* Hf2Zr3Se4Te6 (Cm): PET-OMat-S (machine-learned potential) (remark: doubtful: it includes the strain energy of another functional's geometry) energy of formation -1.05 eV/atom
* triclinic TaV₂Ir₃Rh₃Co₃ (No. 2): SevenNet-l3i5 (machine-learned potential) volume 13.5 Å³/atom
* Pt3SeS3Te2 (P3m1): r2SCAN+D3(BJ) lattice constant a 3.758 Å, lattice constant c 15.08 Å
* Fe3C (R-3c), B substituting for C, 1 in 8: PBEsol density of states within about 0.4 eV of the Fermi level 0.882 states/eV per atom, spin polarisation near the Fermi level -35.65 %, net spin moment of the cell 42.74 μB, largest spin moment on one atom 1.907 μB
* Mg₅Zr₄, slab model of the (101) surface, ~8 Å thick ({103} of the parent tetragonal lattice): vdW-DF3-opt1 work function 3.76 eV
* monoclinic HfZrS₂Te₂ (No. 8), 2D form, 2-layer-thick film: r2SCAN+D3(BJ) electron affinity 4.99 eV
* rhombohedral WB₂ (No. 166): rev-vdW-DF2 density of states within about 0.2 eV of the Fermi level 0.133 states/eV per atom
* Nb2AlC MAX phase (P63/mmc), Ag substituting for Al, 1 in 8: r2SCAN+SOC (remark: doubtful: it includes the strain energy of another functional's geometry) substitution energy 1.64 eV
* orthorhombic Sc₂S₃ (No. 70): HSE06 lattice constant a 7.419 Å, lattice constant b 10.41 Å, lattice constant c 22.09 Å
* monoclinic Sn₃PtS₆Te₂ (No. 8), In_Sn (next to 4 S and 2 Te), 1/12 substitution: MACE-MPA-0 (machine-learned potential) substitution energy -0.02 eV
* monoclinic TlGe₃SbTe₅ (No. 8), neutral Tlᵢ, supercell of 30 atoms: r2SCAN largest shift of a host atom 0.896 Å
* monoclinic MoIr₅(010) surface (No. 12), 3.8 Å thick film: PBEsol work function 5.41 eV
* cubic CaSiO3 perovskite (Pm-3m), Hf substituting for Ca, 1 in 8: rVV10 (remark: doubtful: it includes the strain energy of another functional's geometry) substitution energy 6.32 eV
* tetragonal Fe₅Ga₂Al (No. 139): PBEsol elastic constant C13 164.9 GPa, elastic constant C33 245.2 GPa, elastic constant C44 137.3 GPa, largest spin moment on one atom 2.443 μB, Poisson's ratio (Hill average) 0.323
* Ba2Se3 (Cmc21), neutral Ba vacancy, 30-atom cell, Se-rich: r2SCAN+D3(BJ)+SOC (remark: doubtful: it includes the strain energy of another functional's geometry) defect formation energy 0.51 eV
* cubic MgZr₃N (No. 221), P_N, 1/8 substitution: r2SCAN lattice constant a 4.571 Å, mean distance from the doped site to its 6 nearest neighbours 2.431 Å, change in volume per atom 3.518 %
* Cd7S4Se3 (R3m), neutral Cd vacancy (site 3 of 7), 42-atom cell, from the pure elements: r2SCAN defect formation energy 4.46 eV
* tetragonal AgBi₃Te₄ (No. 139): HISS density of states within about 0.4 eV of the Fermi level 0.396 states/eV per atom
* rhombohedral GaAlBi₂ (No. 160), neutral Hᵢ, supercell of 28 atoms: r2SCAN largest shift of a host atom 0.529 Å
* orthorhombic Rb₃KC₄O₄ (No. 38): r2SCAN energy of formation -0.96 eV/atom
* orthorhombic Mg₆Zn₂SeS₅Te₂ (No. 42): PBEsol calculated band gap 1.27 eV
* xifengite (Fe₅Si₃), Pt_Fe (15-fold site), 1/20 substitution: LDA (remark: doubtful: it includes the strain energy of another functional's geometry) substitution energy -0.20 eV
* L12 Pt₃Ag (No. 221), Y_Ag, 25% Y doping: MN15-L density of states within about 0.4 eV of the Fermi level 0.790 states/eV per atom
* Ba3ZnHgP4 (Cm): PBEsol bulk modulus 51 GPa